r²SCAN on HSE06 geometries predicts that Pt on Si's site next to interstitial O in diamond cubic Si (Fd-3m) (charge -1, spin 1/2, about Cs symmetry, nucleus: Si with 4 Si at 2.32 to 2.37 Å, 3.86 Å from the atom with the most spin, mean of 2 alike) (remark: sensitive to the k-mesh) has a Voronoi spin population of the atom of 0.024 electrons.